Computed values

Crystal	Space group	Case	Functional	Energy of substitution [eV]
Hf3Ge2	#127	point defect Au_Hf (6-fold site), 1 in every 18 substituted	DFT-HSE06	2.60
In2Al4P3As3	P3m1	Ga substituting for In (next to 3 As and 1 P), 1 in 8	DFT-r2SCAN	-0.39